Calculated properties

Formula  Case  Theory  Remark  Result
decomposition of surface-bound CHCCHCCHO to surface-bound CHCCHCCH and oxygen adatom on Rh(100)  -  r2SCAN+rVV10//rev-vdW-DF2  not checked against measurements  ΔrE for separately adsorbed species 0.18 eV
the reaction Hf(CH3O)(CH3)* → Hf(CH3O)* + CH3* on Si-terminated HfSi(210) (axes b < c < a)  -  r2SCAN+rVV10//rev-vdW-DF2  this method puts whole depositions too far uphill  ΔrE for separately adsorbed species 1.25 eV
hydroxylated (101) surface of α-cristobalite SiO2, 4.9 OH nm⁻², all single silanols  reaction O-SiH2(NHtBu)* + OH → O-SiH2(OH)* + NHtBu (ligand's substitution by a radical; following O-H* + SiH2(NHtBu)2 → O-SiH2(NHtBu)* + tBuNH2; the grafted Si is bonded to one O of the surface), 1.63 nm² surface cell  rev-vdW-DF2//r2SCAN+rVV10  not checked against measurements  energy change on going from the separated reactants to the separated products -0.77 eV; reaction energy for the lowest-energy site found, between separated reactants and separated products -1.17 eV; ΔE_rxn from the separated reactants to the adsorbed products, prior to desorption -1.66 eV; desorption energy of the gas-phase product 0.89 eV
SiHCH3(ads) → SiCH3(ads) + H(ads) on C54-TiSi2(131) (Si/Ti termination, a < b < c)  -  RPBE//rev-vdW-DF2  not checked against measurements  ΔrE for separately adsorbed species 0.09 eV
otherwise uncovered (10-10) surface of Al0.5Ga0.5N  reaction CH3* + H* → CH4(g) (recombinative desorption) at two bonded surface atoms (Ga-CH3 and N-H), 1.27 nm² surface cell  RPBE//r2SCAN+rVV10  not checked against measurements; one random arrangement of the alloy  net reaction energy to the desorbed, separated products 1.10 eV; ΔE_rxn (adsorbed products, before desorption) 1.21 eV; desorption energy of the gas-phase product -0.11 eV
the reaction Hf(NH)F3* → HfNF3* + H* on Hf/N-terminated HfN(100)  -  optB88-vdW//rev-vdW-DF2  this method puts whole depositions too far uphill  ΔrE for separately adsorbed species 0.09 eV
silicon (001)-2x1 passivated with hydrogen except at the sites involved  reaction F* + H* → HF(g) (recombinative desorption) at facing atoms of two dimer rows (Si-F and Si-H), 2.36 nm² supercell  RPBE//r2SCAN+rVV10  not checked against measurements  E(separated products) − E(initial state) 3.00 eV; reaction energy with the products still adsorbed 3.00 eV; E_des of the gas-phase product 0.00 eV
elementary step Si2H6_ad → 2 SiH3_ad on Mo(321) with a Si precoverage of 5.4 × 10¹⁴ atoms/cm²  surface cell area 1.11 nm²  RPBE//rev-vdW-DF2  not checked against measurements; an adsorbate has partly split; it may split as it lands; an adsorbed state may be short-lived  ΔrE for separately adsorbed species -0.88 eV
the reaction CH3OH* → CH3O* + H* on Ir(211) precovered with 1.6 hfac per nm²  1.82 nm² cell, hfac: hexafluoroacetylacetonate  RPBE//rev-vdW-DF2  not checked against measurements  ΔrE for separately adsorbed species -0.39 eV
RuH(PF3)3* → RuH(PF3)2* + PF3* on Al/Ru-terminated RuAl(110)  -  optB88-vdW//rev-vdW-DF2  this method puts whole depositions too far uphill  ΔrE for separately adsorbed species -0.48 eV
splitting of SiI2CH2CHCH2* into CH2CHCH2* and SiI2* on the (010) face of NiSi terminated by nickel and silicon (b the shortest axis, c the longest)  -  RPBE//rev-vdW-DF2  not checked against measurements  ΔrE for separately adsorbed species 0.01 eV
glassy As2Se3  reaction As-As + HF → As-F + H-As of one molecule with one As-As bond, at one 2.57 Å bond picked for a low product, with the attacked As bonded to 2 Se and 1 As, and the leaving As to 2 Se and 1 As at angles of 97° and 98° to the bond  r2SCAN+rVV10  this method missed its lab check on reaction energies; a learned potential made the glass  reaction energy relative to the gas-phase molecule and the pristine glass (negative = exothermic) -0.07 eV
otherwise uncovered (10-10) surface of GaN  reaction OH* + H* → O* + H2(g) (elimination from an adsorbed fragment; the group's H leaves with the other site's H, and its O atom bonds to that site) at two bonded surface atoms (Ga-OH and N-H), 1.32 nm² surface cell  RPBE//r2SCAN+rVV10  not checked against measurements  net reaction energy to the desorbed, separated products 4.15 eV; ΔE_rxn (adsorbed products, before desorption) 4.17 eV; desorption energy of the gas-phase product -0.02 eV
CH2CC* → CH2* + C2* on Si/Ti-terminated Ti5Si3(0001)  -  RPBE//rev-vdW-DF2  not checked against measurements; the program warned about an electronic state; an adsorbed atom has sunk below the surface  ΔrE for separately adsorbed species -1.16 eV
SiOₓ (amorphous, x = 1.5, cell formula Si44O66)  reaction Si-O + H2 → Si-H + H-O of one molecule with one Si-O bond, scission of a representative 1.6 Å bond, with 4 O around the attacked silicon and 2 Si subtending 156° at the leaving oxygen  r2SCAN on r2SCAN+rVV10 geometries  the same calculation in r2SCAN+rVV10 missed its lab check on reaction energies; the glass is a bond-switching model; the attacked bond doesn't fully break  reaction energy relative to the gas-phase molecule and the pristine glass (negative = exothermic) 1.68 eV
the reaction CH3CH2OH* → CH3CH2O* + H* on Ru(0001) precovered with 4.9 C2H5 per nm²  1.02 nm² cell  rev-vdW-DF2  not checked against measurements; the layer has a lower arrangement that the search missed; the search may have missed a lower arrangement of the layer  ΔrE for separately adsorbed species -0.48 eV
the reaction SiH3CH3* → SiH2CH3* + H* on Si-terminated PtSi(011) (axes b < a < c) precovered with 17.7 Pt per nm²  1.58 nm² cell  r2SCAN+rVV10//rev-vdW-DF2  not checked against measurements; an adsorbed state may be short-lived; it may split as it lands  ΔrE for separately adsorbed species -1.31 eV
amorphous Si3N4 with F and NH surface densities of 4.3 and 4.3 nm⁻², respectively  etch step (*N)SiF3 + CH3F(g) → *N(CH3) + SiF4(g) (CH3F breaking the last Si-N back bond; once the site has reacted with 2 HF), Si site with initial Si-F bond lengths of 1.57, 1.58 and 1.58 Å and Si-N of 1.67 Å, cleavage of the 1.67 Å bond, 1.16 nm² surface cell  RPBE//r2SCAN+rVV10  not checked against measurements; its edge-sharing tetrahedra may be unusually reactive; one patch of a glass that a learned potential made; one site of one small amorphous model; the surface is metastable, as it has a lower form  ΣE(isolated products) − ΣE(isolated reactants) -0.83 eV; ΔE (separated reactants → adsorbed products) -0.70 eV; desorption energy E_des of the volatile product -0.13 eV
CH2CC* → CHCC* + H* step on a η2-CuAl(001) slab with Al/Cu termination, Miller indices referred to axes b < c < a  -  RPBE//rev-vdW-DF2  not checked against measurements  ΔrE for separately adsorbed species 0.51 eV
the reaction CF2O* → CF2* + O* on Pt(111)  -  rev-vdW-DF2  not checked against measurements  ΔrE for separately adsorbed species 0.41 eV
porous carbon-doped oxide (SiCOH) with a methyl-to-silicon ratio of 2:3 (Si27C18O45H54 supercell)  reaction Si-O + H2S → Si-SH + H-O of one molecule with one Si-O bond, min. found across such bonds  rev-vdW-DF2 on r2SCAN+rVV10 geometries  the same calculation in r2SCAN+rVV10 missed its lab check on reaction energies; the glass is a bond-switching model  reaction energy relative to the gas-phase molecule and the pristine glass (negative = exothermic) 0.11 eV
the reaction CH3CH(CH3)NCHCHNC(CH3)CH3* → CH3C(CH3)NCHCH* + CH3CH(CH3)N* on Al-terminated Ni2Al3(10-11)  -  RPBE//rev-vdW-DF2  not checked against measurements  ΔrE for separately adsorbed species -0.54 eV
SiH3SiH* → SiH3* + SiH* on the Mo/Si-terminated tetragonal MoSi2(110) surface  -  RPBE//rev-vdW-DF2  not checked against measurements  ΔrE for separately adsorbed species 0.10 eV
bare a-Al2O3  etch step *OH + *OH → *O + H2O(g) (H2O forming from OH and a neighbouring OH; once the site has reacted with 2 HCl), site O initially bonded to H (0.97 Å), Al (1.85 Å), Al (1.88 Å) and Al (2.40 Å), breaking the 0.97 Å bond, 1.11 nm² cell  HSE06-D3(BJ)//r2SCAN+rVV10  not checked against measurements; one patch of a glass that a learned potential made; the initial surface may have a lower form  net energy change of the reaction ending in isolated products 1.91 eV; ΔE to the adsorbed products, before desorption 1.22 eV